{"compound": "InLuO3", "space_group": "P6_3cm", "system": "(11-20)-oriented surface", "method": "DFT-r2SCAN", "ionization energy [eV]": 5.95}
{"compound": "Mg(CH5N3)6(BH4)2", "space_group": "R-3", "system": "(10-11)-oriented surface", "method": "r2SCAN+rVV10", "ionization energy [eV]": 5.57}
{"compound": "Er2Se3O9", "space_group": "P-1", "system": "(111)-oriented surface", "method": "DFT-r2SCAN", "remark": "4f levels left out", "ionization energy [eV]": 7.21}
{"compound": "YLaS3", "space_group": "P2_1/m", "system": "(10-3)-oriented surface", "method": "DFT-r2SCAN", "ionization energy [eV]": 5.54}
{"compound": "GaInAg2O4", "space_group": "C2/m", "system": "(111)-oriented surface", "method": "DFT-r2SCAN", "ionization energy [eV]": 5.40}
{"compound": "GaIn7O12", "space_group": "C2/c", "system": "(21-1)-oriented surface", "method": "DFT-r2SCAN", "ionization energy [eV]": 6.49}
{"compound": "Sb3Se4", "space_group": "C2/m", "system": "(201) surface", "method": "r2SCAN+D4", "ionization energy [eV]": 4.91}
{"compound": "Ba3OsN3", "space_group": "P63/m", "system": "(0001) surface", "method": "DFT-r2SCAN", "ionization energy [eV]": 2.34}
{"compound": "Rb2ZnSnS4", "space_group": "I-4", "system": "(100) surface", "method": "DFT-r2SCAN", "ionization energy [eV]": 5.96}
{"compound": "calcite-type VBO3", "space_group": "R-3c", "system": "(10-14)-oriented surface", "method": "r2SCAN+U+rVV10", "ionization energy [eV]": 5.79}
{"compound": "V3InO9", "space_group": "C2/c", "system": "(10-1)-oriented surface", "method": "DFT-r2SCAN", "ionization energy [eV]": 7.98}
{"compound": "Bi2Ca2Te5", "space_group": "P-3m1", "system": "(0001)-oriented surface", "method": "r2SCAN+rVV10", "ionization energy [eV]": 5.81}
{"compound": "In2GeSe", "space_group": "I-42d", "system": "(110) surface", "method": "r2SCAN+rVV10", "ionization energy [eV]": 4.98}
{"compound": "Zn4MgSe5", "space_group": "I-4", "system": "(210)-oriented surface", "method": "r2SCAN+rVV10", "ionization energy [eV]": 6.07}
{"compound": "La2C3N6", "space_group": "C2/m", "system": "(100)-oriented surface", "method": "DFT-r2SCAN", "ionization energy [eV]": 5.20}
{"compound": "LiScC2N4", "space_group": "Pbcn", "system": "(001)-oriented surface", "method": "r2SCAN+rVV10", "ionization energy [eV]": 6.24}
{"compound": "MoAl2O6", "space_group": "P4_2/mnm", "system": "(110)-oriented surface", "method": "DFT-r2SCAN", "ionization energy [eV]": 7.49}
{"compound": "MgCl6", "space_group": "P-1", "system": "(010) surface", "method": "r2SCAN+rVV10", "ionization energy [eV]": 7.44}
{"compound": "V3ScO9", "space_group": "P2_1/m", "system": "(100)-oriented surface", "method": "DFT-r2SCAN", "ionization energy [eV]": 8.25}
{"compound": "SnIn2Te", "space_group": "P-4m2", "system": "(112)-oriented surface", "method": "DFT-r2SCAN", "ionization energy [eV]": 4.68}
{"compound": "AlScMgO4", "space_group": "P2_1/m", "system": "(001)-oriented surface", "method": "DFT-r2SCAN", "ionization energy [eV]": 6.96}
{"compound": "Na2O", "space_group": "Fm-3m", "system": "(111) surface", "method": "DFT-r2SCAN", "ionization energy [eV]": 3.16}
{"compound": "CsHgSbSe3", "space_group": "Cmc21", "system": "(130) surface", "method": "DFT-r2SCAN", "ionization energy [eV]": 4.50}
{"compound": "MgGe2B2O8", "space_group": "P-1", "system": "(100)-oriented surface", "method": "r2SCAN+rVV10", "ionization energy [eV]": 8.04}